At the DFT (r2SCAN) level, F_O in a-InGaZnO4 (charge +1, as a fluoride ion, with F bonded to Ga at 2.13 Å, In at 2.21 Å, In at 2.31 Å, In at 2.45 Å) (remark: a learned potential made the glass) shows a highest harmonic vibrational frequency of the defect atoms (host fixed) of 367 cm-1 and a Bader effective charge of that F of -0.81 e. At the DFT (r2SCAN) level, F-doped amorphous In-Zn-O (one F_O, In:Zn = 1:3) (charge -1, as a fluoride ion, with two electrons trapped near it, with F bonded to Zn at 2.00 Å, Zn at 2.07 Å, Zn at 2.29 Å, In at 2.59 Å) (remark: a learned potential made the glass; in a larger cell the conduction band may take its electrons) shows a highest harmonic vibrational frequency of the defect atoms (host fixed) of 390 cm-1 and a Bader effective charge of that F of -0.82 e. According to DFT (r2SCAN), fluorine interstitial (F_i) in a-In-Ga-Zn-O with In:Ga:Zn = 10:1:1 (Q = -1, fluoride ion, CN = 2, r(In–F) = 2.26/2.31 Å) (remark: a learned potential made the glass) has a highest harmonic vibrational frequency of the defect atoms (host fixed) of 270 cm-1 and a Bader effective charge of that F of -0.82 e. According to DFT (r2SCAN), substitutional Cl at the O site in a-InGaZnO with In:Ga:Zn = 1:4:1 (charge +1, as a chloride ion, with Cl bonded to Ga at 2.25 Å, Ga at 2.64 Å, In at 2.89 Å) (remark: a learned potential made the glass) has a highest harmonic vibrational frequency of the defect atoms (host fixed) of 279 cm-1 and a Bader effective charge of that Cl of -0.63 e. At the DFT (r2SCAN) level, substitutional N at the O site in a-InGaZnO with In:Ga:Zn = 2:2:1 (charge -1, as a nitride ion, with N bonded to Ga at 1.84 Å, Ga at 1.89 Å, Zn at 1.96 Å, In at 2.21 Å) (remark: a learned potential made the glass) shows a highest harmonic vibrational frequency of the defect atoms (host fixed) of 809 cm-1 and a Bader effective charge of that N of -1.58 e. At the DFT (r2SCAN) level, oxygen interstitial (O_i) in a-In-Ga-Zn-O with In:Ga:Zn = 4:2:3 (charge -2, as an oxide ion, with O bonded to Zn at 1.92 Å, In at 2.11 Å, In at 2.19 Å) (remark: a learned potential made the glass) shows a highest harmonic vibrational frequency of the defect atoms (host fixed) of 583 cm-1 and a Bader effective charge of that O of -1.30 e. According to DFT (r2SCAN), F at an interstitial site in amorphous In-Zn oxide (In:Zn = 2:1 at. ratio) (charge state -1, fluoride ion, F–In bond lengths 2.17, 2.19 and 2.50 Å) (remark: a learned potential made the glass) has a highest harmonic vibrational frequency of the defect atoms (host fixed) of 378 cm-1 and a Bader effective charge of that F of -0.80 e. At the DFT (r2SCAN) level, F at an interstitial site in amorphous In-Ga oxide (In:Ga = 3:1 at. ratio) (-1 charge state, F as fluoride coordinated to one Ga (2.02 Å) and two In (2.39, 2.44 Å)) (remark: a learned potential made the glass) shows a highest harmonic vibrational frequency of the defect atoms (host fixed) of 328 cm-1 and a Bader effective charge of that F of -0.80 e.